First-principles data

[RPBE//rev-vdW-DF2] the reaction SiHCH3* → CH3* + SiH* on Si-terminated CoSi2(111): ETS − EIS, with the adsorbed reactant as initial state = 1.43 eV
[rev-vdW-DF2] loss of one H atom from adsorbed CH₃CHOH to the Ni(111) surface, leaving CH₂CHOH* and H* (remark: this method missed its lab check): ETS − EIS, with the adsorbed reactant as initial state = 0.48 eV